formula & case & theory & remark & force pulling the departing fragment back (at 13.3 fs) [eV/Å] & force pulling the departing fragment back (at 25.3 fs) [eV/Å] & force pulling the departing fragment back (at 41.8 fs) [eV/Å] & force pulling the departing fragment back (at 59.8 fs) [eV/Å] & force pulling the departing fragment back (at 79.3 fs) [eV/Å] & force pulling the departing fragment back (at 101.8 fs) [eV/Å] \\
\hline
amorphous HfO2 with 6.7 OH per nm², then modified (added HCl: 0.8 per nm²) & recoil ejection of HfCl from the surface, kick along the outward normal to the group HfCl as a whole, which has 6 Hf-O bonds to the surface and whose Hf lies 3.26 Å below the highest atom, 1.19 nm² cell at 0 K, one trajectory after a recoil of 20.41 eV, the departing fragment being the kicked atoms with any ligands that hung on them, less any that have broken away & r²SCAN molecular dynamics & may be off, as the trajectory didn't conserve energy well; a learned potential made the glass & 8.04 & 8.28 & 7.37 & 2.00 & 3.24 & 2.18 \\